[r2SCAN] ordered Sr0.5Ca0.5IrO3 (Amm2, #38), 1/1 SL: average bond length from Sr to its 8 closest atoms = 2.541 angstrom